Relaxed structures from a DFT study of interstitial B at the Si core of the basal 90° Shockley partial in SiC (P63mc)

They can include metastable forms and reference structures, such as a clean host or a free molecule. Learned potentials proposed many of the starting structures, and made any amorphous part.

The defect in the dipole's cell (BC448Si448, charge +3), relaxed in r2SCAN:
897
Lattice="19.5527 -20.1928 -1.5565 17.7566 20.1928 1.5522 0 0 12.3107" pbc="T T T"
Si 8.973 -2.385 -0.185
C 8.887 -5.503 -0.065
C 17.599 -17.959 -0.007
Si 19.393 -17.336 -0.004
C 19.464 -15.446 -0.008
Si 15.965 -14.773 -0.01
Si 21.254 -14.823 -0.01
C 15.978 -12.892 -0.012
C 21.286 -12.922 -0.013
Si 14.216 -12.258 -0.013
Si 19.517 -12.287 -0.011
Si 24.854 -12.317 -0.02
C 14.206 -10.393 -0.014
C 19.519 -10.396 -0.011
C 24.863 -10.402 -0.015
Si 12.429 -9.782 -0.018
Si 17.741 -9.764 -0.011
Si 23.079 -9.767 -0.012
Si 28.431 -9.767 -0.018
C 12.409 -7.913 -0.022
C 17.715 -7.873 -0.01
C 23.065 -7.855 -0.009
C 28.435 -7.827 -0.013
Si 8.88 -7.349 -0.039
Si 14.168 -7.278 -0.013
Si 19.482 -7.246 -0.009
Si 24.843 -7.224 -0.012
Si 30.225 -7.2 -0.011
C 14.126 -5.404 -0.008
C 19.428 -5.355 -0.005
C 24.807 -5.309 -0.01
C 30.241 -5.252 -0.007
Si 10.641 -4.884 -0.02
Si 5.408 -4.812 -0.022
Si 15.868 -4.747 -0.005
Si 21.187 -4.719 -0.006
Si 26.585 -4.673 -0.019
Si 32.082 -4.687 -0.005
C 10.652 -3.055 -0.008
C 5.491 -2.927 -0.019
C 15.771 -2.857 0.005
C 21.076 -2.821 -0.004
C 32.157 -2.782 0
C 26.504 -2.741 -0.021
Si 13.984 -2.252 0.006
Si 3.792 -2.239 0.012
Si 19.252 -2.204 0.001
Si 24.618 -2.164 -0.005
Si 30.393 -2.081 -0.007
C 13.786 -0.365 0.031
C 19.053 -0.318 0.009
C 24.344 -0.279 0.005
C 36.021 -0.301 -0.001
C 30.86 -0.215 0.025
C 4.058 -0.347 0.073
Si 5.938 0.242 0.124
Si 11.991 0.23 0.073
Si 9.406 0.205 1.203
C 8.071 -3.027 1.363
C 8.971 2.096 1.414
C 20.243 -17.979 1.539
Si 16.759 -17.308 1.53
C 22.126 -15.466 1.531
C 16.817 -15.424 1.529
Si 23.927 -14.854 1.523
Si 18.599 -14.802 1.53
C 13.33 -12.87 1.525
C 18.627 -12.91 1.528
C 23.955 -12.941 1.521
Si 16.864 -12.273 1.528
Si 22.181 -12.3 1.526
C 11.549 -10.405 1.521
C 16.859 -10.394 1.527
C 22.188 -10.4 1.527
C 27.538 -10.408 1.52
Si 9.771 -9.801 1.516
Si 15.085 -9.769 1.526
Si 20.405 -9.767 1.529
Si 25.757 -9.766 1.524
C 9.762 -7.941 1.507
C 15.06 -7.89 1.525
C 20.384 -7.867 1.53
C 25.753 -7.836 1.528
Si 11.526 -7.32 1.523
Si 16.819 -7.255 1.529
Si 22.156 -7.24 1.53
Si 27.538 -7.2 1.528
C 6.255 -5.457 1.514
C 11.506 -5.462 1.528
C 16.767 -5.371 1.533
C 22.107 -5.341 1.533
C 27.525 -5.255 1.531
Si 8.027 -4.875 1.456
Si 13.237 -4.784 1.53
Si 18.518 -4.73 1.535
Si 23.873 -4.704 1.533
Si 29.337 -4.628 1.532
C 2.89 -2.872 1.543
C 13.165 -2.895 1.543
C 18.409 -2.836 1.541
C 23.767 -2.8 1.536
C 29.341 -2.611 1.536
Si 6.373 -2.358 1.527
Si 11.393 -2.309 1.527
Si 16.603 -2.217 1.546
Si 21.921 -2.192 1.538
Si 27.4 -2.235 1.535
Si 33.134 -2.168 1.538
C 21.705 -0.305 1.54
C 26.884 -0.277 1.534
C 33.428 -0.277 1.543
B 28.267 -0.053 1.54
Si 19.891 0.325 1.544
Si 35.215 0.342 1.547
Si 25.102 0.405 1.538
Si 30.157 0.524 1.54
C 19.733 2.216 1.543
C 24.993 2.267 1.539
C 30.131 2.372 1.54
Si 5.19 2.795 1.546
Si 10.755 2.758 1.516
Si 16.153 2.823 1.548
Si 21.47 2.862 1.541
Si 31.921 2.946 1.541
Si 26.701 2.951 1.539
C 5.253 4.696 1.536
C 10.691 4.662 1.531
C 16.07 4.713 1.543
C 21.403 4.741 1.54
C 26.683 4.809 1.538
C 31.943 4.81 1.54
Si 7.061 5.305 1.509
Si 12.471 5.317 1.54
Si 17.837 5.356 1.542
Si 23.149 5.395 1.538
Si 28.432 5.477 1.538
C 7.079 7.229 1.526
C 12.445 7.23 1.54
C 17.799 7.25 1.541
C 23.123 7.271 1.537
C 28.426 7.329 1.537
Si 10.656 7.853 1.537
Si 16.012 7.871 1.542
Si 21.342 7.885 1.539
Si 26.652 7.924 1.535
C 10.656 9.777 1.541
C 16.006 9.767 1.543
C 21.33 9.76 1.539
C 26.643 9.777 1.53
Si 14.229 10.404 1.543
Si 19.558 10.395 1.541
Si 24.866 10.386 1.534
C 24.864 12.25 1.532
C 14.247 12.315 1.547
C 19.571 12.285 1.543
Si 16.041 12.929 1.547
Si 21.347 12.898 1.54
C 21.388 14.779 1.542
C 11.156 -0.42 1.594
C 1.351 -0.317 1.556
C 16.395 -0.331 1.565
Si 3.161 0.302 1.571
Si 14.568 0.286 1.587
C 3.36 2.194 1.553
C 14.385 2.179 1.552
C 16.093 14.825 1.55
Si 17.894 15.448 1.55
C 18.005 17.346 1.558
Si 16.263 17.995 1.557
C 6.746 -0.523 1.76
C 8.277 -0.527 2.472
Si 8.807 -2.357 2.906
Si 8.88 -7.336 3.041
C 8.876 -5.479 3.018
Si 10.615 -4.828 3.049
Si 7.947 2.718 2.972
C 7.958 4.642 3.026
C 17.586 -17.961 3.073
Si 19.384 -17.338 3.074
C 19.459 -15.447 3.07
Si 15.962 -14.774 3.068
Si 21.25 -14.823 3.068
C 15.978 -12.894 3.066
C 21.284 -12.922 3.066
Si 14.214 -12.266 3.067
Si 19.515 -12.288 3.068
Si 24.856 -12.319 3.058
C 14.206 -10.4 3.065
C 19.518 -10.397 3.068
C 24.864 -10.403 3.063
Si 12.432 -9.787 3.06
Si 17.741 -9.765 3.068
Si 23.079 -9.768 3.066
Si 28.431 -9.766 3.061
C 12.415 -7.924 3.057
C 17.715 -7.874 3.069
C 23.066 -7.856 3.069
C 28.435 -7.826 3.066
Si 14.169 -7.279 3.062
Si 19.481 -7.247 3.07
Si 24.843 -7.224 3.07
Si 30.225 -7.2 3.067
C 14.129 -5.405 3.065
C 19.427 -5.356 3.074
C 24.807 -5.309 3.074
C 30.241 -5.252 3.071
Si 5.409 -4.818 3.064
Si 15.867 -4.746 3.072
Si 21.187 -4.719 3.075
Si 26.585 -4.673 3.083
Si 32.081 -4.687 3.071
C 5.496 -2.941 3.074
C 10.574 -2.935 3.057
C 15.767 -2.853 3.081
C 21.077 -2.822 3.081
C 32.157 -2.782 3.074
C 26.504 -2.741 3.091
Si 3.787 -2.249 3.083
Si 13.975 -2.246 3.087
Si 19.254 -2.204 3.081
Si 24.618 -2.164 3.078
Si 30.393 -2.081 3.081
C 3.974 -0.351 3.114
C 13.699 -0.364 3.143
C 19.06 -0.318 3.084
C 24.344 -0.279 3.071
C 36.028 -0.301 3.095
C 30.859 -0.215 3.055
Si 5.77 0.24 3.149
Si 0.527 0.322 3.104
Si 17.247 0.312 3.092
Si 22.519 0.349 3.076
Si 32.629 0.378 3.076
C 6.073 2.13 3.069
C 11.665 2.122 3.087
C 17.075 2.204 3.084
C 22.37 2.235 3.077
C 32.731 2.27 3.08
C 27.561 2.401 3.113
Si 2.501 2.831 3.096
Si 13.453 2.784 3.091
Si 18.825 2.843 3.08
Si 24.091 2.9 3.079
Si 29.312 3.042 3.082
C 13.379 4.683 3.081
C 18.745 4.728 3.079
C 24.047 4.77 3.074
C 29.312 4.872 3.075
Si 9.762 5.278 3.065
Si 15.157 5.337 3.082
Si 20.499 5.373 3.077
Si 25.789 5.439 3.071
Si 31.087 5.46 3.078
C 9.76 7.21 3.075
C 15.122 7.241 3.081
C 20.465 7.258 3.077
C 25.775 7.3 3.071
Si 7.979 7.858 3.068
Si 13.333 7.862 3.081
Si 18.682 7.878 3.079
Si 23.995 7.902 3.073
Si 29.314 7.933 3.076
C 13.33 9.773 3.082
C 18.672 9.764 3.08
C 23.984 9.765 3.073
Si 11.552 10.42 3.08
Si 16.898 10.399 3.081
Si 22.21 10.389 3.077
C 16.917 12.298 3.084
C 22.216 12.268 3.078
C 11.563 12.355 3.084
Si 18.7 12.917 3.083
Si 23.988 12.87 3.071
Si 13.366 12.953 3.085
C 18.752 14.807 3.087
C 13.406 14.859 3.089
Si 20.54 15.426 3.085
Si 15.226 15.465 3.09
C 15.332 17.365 3.095
Si 18.916 17.979 3.098
Si 11.819 0.221 3.189
Si 27.878 0.649 3.518
Si 8.342 0.213 4.294
C 8.057 -3.007 4.496
Si 30.045 0.548 4.508
C 8.8 2.082 4.504
C 20.235 -17.979 4.613
C 22.123 -15.466 4.606
C 16.808 -15.432 4.607
Si 23.925 -14.853 4.598
Si 18.593 -14.806 4.609
C 13.323 -12.887 4.603
C 18.624 -12.913 4.606
C 23.955 -12.941 4.597
Si 16.86 -12.277 4.607
Si 22.18 -12.301 4.603
C 11.549 -10.407 4.598
C 16.858 -10.397 4.606
C 22.188 -10.399 4.605
C 27.538 -10.411 4.597
Si 9.772 -9.803 4.591
Si 15.084 -9.77 4.604
Si 20.406 -9.766 4.606
Si 25.758 -9.766 4.602
C 9.763 -7.944 4.579
C 15.058 -7.889 4.604
C 20.386 -7.865 4.609
C 25.755 -7.838 4.607
Si 11.525 -7.318 4.587
Si 16.818 -7.255 4.607
Si 22.159 -7.237 4.609
Si 27.539 -7.2 4.61
C 6.256 -5.463 4.596
C 11.504 -5.456 4.581
C 16.766 -5.371 4.611
C 22.112 -5.336 4.613
C 27.527 -5.257 4.617
Si 8.019 -4.867 4.555
Si 13.243 -4.795 4.604
Si 18.516 -4.73 4.613
Si 23.881 -4.695 4.619
Si 29.33 -4.612 4.609
C 2.891 -2.867 4.624
C 13.18 -2.916 4.615
C 18.406 -2.836 4.618
C 23.784 -2.784 4.631
C 29.323 -2.613 4.607
Si 11.412 -2.362 4.627
Si 6.377 -2.299 4.609
Si 16.603 -2.217 4.62
Si 21.927 -2.188 4.622
Si 33.129 -2.172 4.614
Si 27.383 -2.103 4.643
C 16.407 -0.331 4.627
C 21.708 -0.301 4.618
C 33.382 -0.278 4.63
Si 14.593 0.289 4.642
Si 19.887 0.327 4.622
Si 35.187 0.342 4.631
Si 25.086 0.395 4.617
C 3.374 2.188 4.639
C 14.401 2.182 4.624
C 19.728 2.217 4.619
C 24.966 2.281 4.622
C 30.141 2.391 4.615
Si 10.686 2.685 4.6
Si 5.21 2.78 4.63
Si 16.161 2.826 4.622
Si 21.463 2.865 4.613
Si 31.916 2.949 4.618
Si 26.657 3.007 4.632
C 10.658 4.621 4.611
C 5.26 4.686 4.617
C 16.075 4.715 4.619
C 21.4 4.745 4.613
C 26.667 4.844 4.623
C 31.943 4.812 4.616
Si 7.068 5.291 4.588
Si 12.454 5.297 4.617
Si 17.84 5.358 4.618
Si 23.142 5.41 4.606
Si 28.432 5.467 4.621
C 7.082 7.221 4.604
C 12.437 7.219 4.617
C 17.801 7.251 4.618
C 23.12 7.28 4.609
C 28.428 7.323 4.617
Si 10.654 7.853 4.614
Si 16.013 7.872 4.619
Si 21.339 7.889 4.614
Si 26.652 7.923 4.61
C 10.656 9.777 4.617
C 16.006 9.768 4.62
C 21.328 9.763 4.616
C 26.643 9.775 4.606
Si 14.229 10.406 4.62
Si 19.556 10.396 4.619
Si 24.866 10.387 4.61
C 14.248 12.316 4.622
C 19.57 12.285 4.622
C 24.865 12.254 4.608
Si 16.041 12.93 4.623
Si 21.345 12.897 4.619
C 16.093 14.826 4.627
C 21.387 14.777 4.621
Si 17.895 15.449 4.628
C 18.007 17.348 4.636
Si 16.264 17.995 4.637
C 6.596 -0.403 4.69
C 1.365 -0.318 4.654
C 26.867 -0.243 4.75
Si 3.189 0.297 4.674
C 11.025 -0.533 4.838
C 9.484 -0.554 5.514
Si 8.973 -2.385 5.971
C 17.578 -17.964 6.148
C 19.457 -15.45 6.147
Si 15.948 -14.789 6.145
Si 21.25 -14.826 6.146
C 15.97 -12.904 6.144
C 21.284 -12.924 6.143
Si 14.208 -12.27 6.142
Si 19.515 -12.289 6.144
Si 24.855 -12.317 6.135
C 14.203 -10.401 6.141
C 19.519 -10.398 6.145
C 24.864 -10.403 6.141
Si 12.429 -9.783 6.137
Si 17.741 -9.765 6.144
Si 23.081 -9.766 6.144
Si 28.433 -9.77 6.137
C 12.409 -7.914 6.134
C 17.715 -7.874 6.145
C 23.07 -7.852 6.147
C 28.439 -7.837 6.141
Si 8.88 -7.35 6.117
Si 14.167 -7.278 6.142
Si 19.482 -7.246 6.147
Si 24.849 -7.218 6.147
Si 30.23 -7.211 6.136
C 8.887 -5.504 6.091
C 14.126 -5.404 6.147
C 30.253 -5.283 6.131
Si 10.641 -4.884 6.136
Si 5.408 -4.813 6.133
Si 32.08 -4.692 6.143
C 10.652 -3.055 6.147
C 5.491 -2.928 6.137
C 32.157 -2.781 6.141
Si 30.382 -2.117 6.135
C 30.666 -0.219 6.105
Si 32.525 0.382 6.139
C 11.692 2.123 6.143
Si 7.958 2.722 6.091
Si 24.053 2.947 6.14
C 7.962 4.645 6.126
C 24.031 4.804 6.143
Si 9.762 5.282 6.145
Si 7.98 7.858 6.145
C 23.982 9.769 6.15
Si 23.989 12.867 6.15
Si 19.38 -17.341 6.151
C 19.426 -5.355 6.151
C 24.82 -5.3 6.154
Si 15.868 -4.747 6.151
Si 21.185 -4.717 6.152
Si 26.606 -4.652 6.171
C 15.771 -2.856 6.159
C 21.07 -2.819 6.155
C 26.555 -2.707 6.207
Si 13.984 -2.252 6.16
Si 3.793 -2.239 6.168
Si 19.249 -2.202 6.157
Si 24.644 -2.144 6.182
C 13.787 -0.365 6.186
C 4.06 -0.347 6.23
C 19.049 -0.316 6.162
C 24.314 -0.256 6.169
C 36.002 -0.302 6.172
Si 11.991 0.23 6.228
Si 0.506 0.323 6.179
Si 17.233 0.312 6.171
Si 22.501 0.358 6.164
C 6.105 2.139 6.185
C 17.071 2.204 6.164
C 22.351 2.244 6.153
C 32.706 2.262 6.157
C 27.505 2.361 6.177
Si 2.495 2.833 6.171
Si 13.466 2.796 6.154
Si 18.822 2.843 6.16
Si 34.498 2.876 6.161
Si 29.281 2.967 6.168
C 13.385 4.69 6.156
C 18.745 4.728 6.157
C 29.294 4.823 6.159
Si 15.161 5.34 6.157
Si 20.5 5.374 6.155
Si 31.072 5.436 6.157
Si 25.774 5.467 6.15
C 9.761 7.212 6.151
C 15.125 7.243 6.157
C 20.466 7.259 6.154
C 25.77 7.319 6.15
Si 13.334 7.861 6.155
Si 18.682 7.879 6.157
Si 23.99 7.909 6.15
Si 29.314 7.931 6.154
C 13.332 9.771 6.157
C 18.672 9.765 6.158
Si 11.554 10.416 6.155
Si 16.897 10.4 6.16
Si 22.208 10.391 6.155
C 11.567 12.346 6.155
C 16.916 12.299 6.163
C 22.215 12.268 6.156
Si 18.699 12.918 6.162
Si 13.367 12.951 6.161
C 18.751 14.809 6.166
C 13.408 14.857 6.163
Si 20.54 15.429 6.164
Si 15.225 15.466 6.165
C 15.328 17.367 6.17
Si 18.917 17.979 6.18
Si 5.939 0.242 6.281
Si 27.266 0.553 6.381
Si 9.407 0.205 7.358
C 8.072 -3.028 7.518
Si 8.028 -4.876 7.611
C 8.972 2.096 7.569
C 20.239 -17.98 7.69
C 22.124 -15.468 7.685
C 16.808 -15.432 7.684
Si 23.926 -14.854 7.677
Si 18.593 -14.806 7.684
C 13.323 -12.887 7.681
C 18.624 -12.913 7.683
C 23.955 -12.942 7.676
Si 16.86 -12.277 7.681
Si 22.181 -12.3 7.681
C 11.549 -10.406 7.676
C 16.858 -10.397 7.681
C 22.189 -10.399 7.682
C 27.539 -10.412 7.676
Si 9.771 -9.801 7.673
Si 15.084 -9.771 7.679
Si 20.406 -9.766 7.683
Si 25.759 -9.767 7.679
C 9.762 -7.941 7.663
C 15.059 -7.891 7.679
C 20.385 -7.865 7.685
C 25.758 -7.84 7.684
Si 11.526 -7.32 7.678
Si 16.819 -7.255 7.684
Si 22.158 -7.237 7.686
Si 27.544 -7.207 7.683
C 6.255 -5.457 7.67
C 11.506 -5.462 7.684
C 16.766 -5.371 7.689
C 22.109 -5.337 7.689
C 27.551 -5.278 7.687
Si 13.237 -4.784 7.685
Si 18.516 -4.729 7.69
Si 23.876 -4.695 7.688
Si 29.38 -4.671 7.688
C 2.887 -2.872 7.698
C 13.166 -2.894 7.699
C 18.405 -2.834 7.697
C 23.763 -2.792 7.692
C 29.449 -2.764 7.691
Si 6.373 -2.359 7.682
Si 11.393 -2.309 7.682
Si 16.601 -2.216 7.701
Si 21.918 -2.185 7.693
Si 27.654 -2.151 7.691
Si 33.105 -2.174 7.694
C 11.156 -0.42 7.749
C 1.35 -0.318 7.711
C 16.394 -0.33 7.72
C 21.686 -0.298 7.696
C 28.207 -0.281 7.694
C 33.311 -0.275 7.698
Si 3.161 0.301 7.726
Si 14.568 0.287 7.742
Si 19.88 0.328 7.7
Si 35.156 0.342 7.702
Si 29.941 0.408 7.695
Si 25.042 0.565 7.693
C 3.359 2.193 7.709
C 14.385 2.18 7.707
C 19.726 2.219 7.699
C 30.089 2.284 7.695
C 24.904 2.404 7.694
Si 5.19 2.795 7.701
Si 10.755 2.758 7.672
Si 16.154 2.823 7.703
Si 21.46 2.87 7.696
Si 31.872 2.905 7.697
Si 26.638 3.05 7.694
C 5.253 4.696 7.691
C 10.691 4.662 7.686
C 16.071 4.713 7.698
C 21.399 4.748 7.695
C 31.922 4.781 7.696
C 26.663 4.872 7.693
Si 7.061 5.305 7.664
Si 12.471 5.316 7.695
Si 17.838 5.356 7.697
Si 23.14 5.412 7.694
Si 28.431 5.47 7.694
C 7.079 7.229 7.681
C 12.446 7.229 7.695
C 17.8 7.251 7.696
C 23.12 7.283 7.692
C 28.429 7.324 7.692
Si 10.657 7.852 7.692
Si 16.013 7.871 7.697
Si 21.339 7.89 7.694
Si 26.652 7.927 7.69
C 10.659 9.776 7.695
C 16.006 9.767 7.698
C 21.328 9.764 7.694
C 26.644 9.779 7.685
Si 14.228 10.404 7.698
Si 19.556 10.397 7.697
Si 24.864 10.386 7.689
C 24.864 12.249 7.687
C 14.246 12.316 7.701
C 19.57 12.286 7.699
Si 16.039 12.931 7.702
Si 21.346 12.899 7.696
C 16.089 14.828 7.706
C 21.388 14.779 7.698
Si 17.891 15.449 7.706
C 17.998 17.348 7.714
Si 16.253 17.995 7.714
C 6.748 -0.523 7.915
C 8.278 -0.527 8.627
Si 27.268 0.553 9.008
Si 8.808 -2.357 9.061
Si 7.947 2.718 9.128
C 17.586 -17.961 9.222
Si 19.384 -17.338 9.226
C 19.459 -15.447 9.223
Si 15.962 -14.774 9.222
Si 21.25 -14.823 9.222
C 15.978 -12.894 9.222
C 21.284 -12.922 9.22
Si 14.214 -12.266 9.218
Si 19.515 -12.287 9.221
Si 24.857 -12.319 9.213
C 14.206 -10.4 9.217
C 19.518 -10.397 9.221
C 24.865 -10.404 9.218
Si 12.432 -9.787 9.215
Si 17.741 -9.765 9.22
Si 23.081 -9.766 9.221
Si 28.433 -9.77 9.216
C 12.415 -7.924 9.212
C 17.715 -7.874 9.222
C 23.07 -7.852 9.223
C 28.439 -7.836 9.222
Si 8.88 -7.336 9.197
Si 14.169 -7.279 9.217
Si 19.481 -7.246 9.224
Si 24.849 -7.218 9.221
Si 30.23 -7.211 9.231
C 8.876 -5.479 9.174
C 14.129 -5.405 9.22
C 19.426 -5.355 9.228
C 24.82 -5.3 9.221
C 30.253 -5.284 9.243
Si 5.409 -4.818 9.219
Si 10.615 -4.828 9.204
Si 15.867 -4.745 9.228
Si 21.185 -4.718 9.227
Si 26.606 -4.652 9.204
Si 32.08 -4.692 9.233
C 5.496 -2.942 9.228
C 10.574 -2.935 9.212
C 15.766 -2.852 9.237
C 21.071 -2.82 9.232
C 32.157 -2.782 9.244
C 26.555 -2.707 9.174
Si 3.787 -2.249 9.237
Si 13.974 -2.246 9.243
Si 19.251 -2.202 9.235
Si 24.644 -2.143 9.201
Si 30.381 -2.117 9.249
C 19.056 -0.316 9.242
C 24.314 -0.255 9.218
C 36.009 -0.302 9.234
Si 17.245 0.313 9.249
Si 22.501 0.358 9.227
C 6.074 2.13 9.224
C 11.665 2.122 9.243
C 17.075 2.205 9.241
C 22.35 2.244 9.239
C 32.705 2.262 9.237
C 27.505 2.361 9.211
Si 2.498 2.83 9.25
Si 13.454 2.784 9.246
Si 18.824 2.844 9.239
Si 24.053 2.947 9.249
Si 34.498 2.877 9.237
Si 29.281 2.967 9.222
C 7.958 4.642 9.182
C 13.38 4.683 9.236
C 18.746 4.729 9.237
C 24.031 4.804 9.245
C 29.294 4.823 9.229
Si 9.762 5.278 9.22
Si 15.158 5.337 9.238
Si 20.5 5.375 9.236
Si 31.072 5.436 9.234
Si 25.774 5.467 9.235
C 9.761 7.21 9.23
C 15.123 7.241 9.236
C 20.466 7.26 9.234
C 25.77 7.319 9.231
Si 7.98 7.857 9.224
Si 13.334 7.861 9.236
Si 18.682 7.879 9.235
Si 23.99 7.909 9.233
Si 29.314 7.932 9.23
C 13.331 9.772 9.237
C 18.672 9.765 9.236
C 23.981 9.769 9.23
Si 11.553 10.418 9.235
Si 16.897 10.4 9.237
Si 22.208 10.392 9.233
C 11.564 12.349 9.239
C 16.915 12.3 9.24
C 22.215 12.269 9.234
Si 18.699 12.918 9.239
Si 23.988 12.869 9.226
Si 13.364 12.953 9.24
C 18.75 14.808 9.243
C 13.402 14.86 9.244
Si 20.539 15.426 9.24
Si 15.219 15.469 9.245
C 3.976 -0.351 9.268
C 13.7 -0.364 9.298
C 30.665 -0.219 9.286
Si 5.771 0.239 9.303
Si 11.819 0.221 9.345
Si 0.518 0.322 9.251
Si 32.524 0.382 9.255
C 15.314 17.373 9.251
Si 18.913 17.978 9.253
Si 8.342 0.213 10.449
C 26.867 -0.243 10.637
Si 9.772 -9.802 10.747
C 9.763 -7.943 10.736
Si 11.525 -7.317 10.742
C 11.504 -5.456 10.737
Si 8.019 -4.866 10.71
C 8.057 -3.007 10.651
Si 27.382 -2.103 10.739
C 8.8 2.082 10.659
Si 7.068 5.291 10.743
C 20.24 -17.977 10.765
Si 16.76 -17.309 10.764
C 22.125 -15.465 10.76
C 16.817 -15.425 10.762
Si 23.926 -14.852 10.752
Si 18.6 -14.802 10.763
C 13.33 -12.871 10.76
C 18.627 -12.91 10.761
C 23.955 -12.941 10.752
Si 16.864 -12.273 10.76
Si 22.181 -12.3 10.757
C 11.549 -10.406 10.754
C 16.859 -10.394 10.76
C 22.188 -10.399 10.759
C 27.538 -10.411 10.753
Si 15.085 -9.768 10.757
Si 20.406 -9.766 10.76
Si 25.758 -9.766 10.756
C 15.058 -7.888 10.758
C 20.385 -7.865 10.762
C 25.755 -7.838 10.76
Si 16.819 -7.255 10.761
Si 22.159 -7.237 10.762
Si 27.539 -7.2 10.756
C 6.256 -5.463 10.751
C 16.766 -5.371 10.766
C 22.111 -5.336 10.764
C 27.527 -5.257 10.756
Si 13.244 -4.795 10.759
Si 18.516 -4.73 10.768
Si 23.881 -4.694 10.758
Si 29.329 -4.612 10.766
C 2.891 -2.867 10.778
C 13.18 -2.916 10.771
C 18.406 -2.836 10.774
C 23.784 -2.784 10.753
C 29.323 -2.613 10.776
Si 11.412 -2.362 10.783
Si 6.377 -2.299 10.764
Si 16.603 -2.217 10.776
Si 21.927 -2.188 10.765
Si 33.129 -2.172 10.773
C 6.596 -0.403 10.845
C 1.365 -0.318 10.799
C 16.407 -0.331 10.784
C 21.708 -0.301 10.775
C 33.382 -0.278 10.763
Si 3.189 0.297 10.825
Si 14.593 0.288 10.799
Si 19.887 0.327 10.78
Si 35.187 0.342 10.771
Si 25.087 0.395 10.77
C 3.374 2.188 10.792
C 14.4 2.182 10.78
C 19.728 2.217 10.78
C 24.966 2.281 10.766
C 30.141 2.39 10.776
Si 10.686 2.685 10.755
Si 5.21 2.78 10.784
Si 16.161 2.826 10.779
Si 21.463 2.865 10.78
Si 31.916 2.949 10.776
Si 26.657 3.007 10.756
C 10.658 4.621 10.766
C 5.26 4.686 10.771
C 16.075 4.715 10.776
C 21.4 4.745 10.777
C 26.667 4.844 10.763
C 31.943 4.812 10.775
Si 12.454 5.296 10.772
Si 17.84 5.358 10.775
Si 23.142 5.41 10.782
Si 28.432 5.467 10.766
C 7.082 7.221 10.759
C 12.437 7.218 10.773
C 17.801 7.251 10.774
C 23.12 7.28 10.775
C 28.428 7.322 10.767
Si 10.655 7.853 10.77
Si 16.013 7.872 10.774
Si 21.339 7.889 10.774
Si 26.652 7.923 10.77
C 10.658 9.776 10.774
C 16.006 9.768 10.775
C 21.328 9.763 10.772
C 26.643 9.775 10.765
Si 14.229 10.406 10.776
Si 19.556 10.396 10.775
Si 24.866 10.387 10.767
C 14.246 12.317 10.779
C 19.57 12.285 10.777
C 24.865 12.254 10.764
Si 16.039 12.931 10.779
Si 21.345 12.897 10.774
C 16.09 14.829 10.782
C 21.387 14.777 10.777
Si 17.892 15.45 10.783
C 18 17.35 10.791
Si 16.255 17.995 10.79
Si 30.044 0.547 10.884
C 11.025 -0.533 10.993
C 9.484 -0.554 11.67
Si 27.875 0.648 11.874
Si 7.958 2.722 12.247
Si 0.515 0.324 12.326
Si 17.235 0.311 12.328
Si 22.52 0.349 12.315
Si 32.63 0.377 12.319
C 6.104 2.14 12.34
C 11.692 2.123 12.298
C 17.071 2.203 12.321
C 22.371 2.235 12.316
C 32.731 2.269 12.314
C 27.56 2.401 12.275
Si 2.497 2.834 12.324
Si 13.466 2.796 12.31
Si 18.823 2.842 12.318
Si 24.092 2.9 12.31
Si 29.311 3.042 12.307
C 7.962 4.645 12.281
C 13.384 4.69 12.312
C 18.744 4.727 12.315
C 24.047 4.77 12.313
C 29.312 4.871 12.313
Si 9.762 5.282 12.3
Si 15.16 5.34 12.312
Si 20.499 5.372 12.314
Si 25.789 5.439 12.314
Si 31.087 5.46 12.312
C 9.761 7.212 12.307
C 15.124 7.243 12.313
C 20.465 7.258 12.312
C 25.775 7.3 12.309
Si 7.979 7.858 12.301
Si 13.334 7.861 12.311
Si 18.682 7.878 12.313
Si 23.995 7.903 12.311
Si 29.314 7.932 12.308
C 13.332 9.771 12.313
C 18.672 9.764 12.314
C 23.985 9.765 12.307
Si 11.553 10.416 12.315
Si 16.898 10.4 12.315
Si 22.21 10.389 12.31
C 11.567 12.345 12.322
C 16.916 12.299 12.317
C 22.216 12.267 12.311
Si 18.7 12.917 12.316
Si 23.989 12.867 12.305
Si 13.367 12.951 12.32
C 18.751 14.808 12.32
C 13.408 14.857 12.325
Si 20.54 15.429 12.318
Si 15.224 15.466 12.325
C 15.328 17.367 12.331
Si 18.917 17.979 12.332
